Within DFT-r2SCAN, LiTi2N3 [Immm] is found to have a calculated bandgap of 0.45 eV.
Within DFT-HSE06, Tm2O2(O2) [C2/m] (remark: 4f levels left out) is found to have a calculated bandgap of 5.95 eV.